Within rev-vdW-DF2, BeTlSbCl6 in P3, no. 143 (remark: doubtful) is found to have a directional harmonic mean hole mass ⟨1/mh*⟩⁻¹ of 2.175 mₑ.
Within GAM, In_Ga in Y2Co4GaGe3 in P-4m2, no. 115 (1 in 4) (remark: doubtful: it includes the strain energy of another functional's geometry) is found to have a substitutional energy of 1.31 eV.
Within r²SCAN, neutral In_Pt (8-fold site) in BaPt4In6 in P-6m2, no. 187 (33-atom cell) is found to have a mean outward NN displacement Δr around the defect of 0.120 Å and a largest displacement of a host atom of 0.170 Å.
caesium tetrafluoroborate(010) surface in Pnma, no. 62 (8.7 Å film) was studied in LDA, where its EA equals 1.66 eV.
Within r2SCAN+rVV10, Bi_Sb in Y3SbO7 in Cmcm, no. 63 (1 in 4) is found to have a substitutional energy of 2.90 eV.
Zr4NiGa in P4/mcc was studied in PET-OMat-S (machine-learned potential), where its elastic stiffness coefficient c11 equals 141.4 GPa, its elastic stiffness coefficient c12 equals 83.35 GPa, its elastic stiffness coefficient c13 equals 78.95 GPa, its elastic stiffness coefficient c33 equals 134.7 GPa and its elastic stiffness coefficient c44 equals 37.54 GPa.
Neutral Sn_La (site 1 of 2) in La8Sn5Te in I-4, no. 82 (28-atom cell) was studied in GGA-PBEsol, where its DOS within ~0.4 eV of EF equals 0.749 states/eV per atom.
Within vdW-DF3-opt1, K2HgGeSe4(100) surface in I-42m, no. 121 (15.9 Å film) is found to have an EA of 4.08 eV.
Within LDA, a freestanding sheet of Pt3NiO8 is found to have an E_vac − E_VBM of 7.41 eV.
N_P (site 8 of 8) in ordered In0.125Ga0.875P in R3m, no. 160 (1 in 24) was studied in HSE06, where its theoretical largest gap near EF equals 0.988 eV and its theoretical E_gap (HOMO-LUMO) equals 0.988 eV.
Neutral V_Zr (site 1 of 4) in Zr7CN6 in C2/m, no. 12 (42-atom cell) was studied in r2SCAN+SOC, where its DOS within ~0.4 eV of EF equals 0.260 states/eV per atom.
Within r2SCAN-L, corundum-type vanadium(III) oxide in R-3c, no. 167 is found to have a total magnetic moment per atom of 0.80 Bohr magnetons per atom.